{"formula": "cubic zirconium mononitride", "case": "vacancy-assisted diffusion of substitutional palladium on zirconium sites, path: the lowest for long-range travel", "xc": "RPBE", "remark": "a rival form or path lies close; not checked against measurements", "ΔV_m (> 0 if the migration barrier rises under compression) [Å3]": 4.4, "rate of change of the diffusion barrier with equibiaxial tensile strain in the (001) plane, lowest value over orientations [meV/%]": -136, "rate of change of the diffusion barrier with equibiaxial tensile strain in the (001) plane, highest value over orientations [meV/%]": -79, "lowest (signed) strain coefficient of the migration energy among orientations, under uniaxial tension along [100] [meV/%]": -56, "maximum strain derivative of the migration barrier over orientations, uniaxial stress along [100] (tensile strain positive) [meV/%]": -14}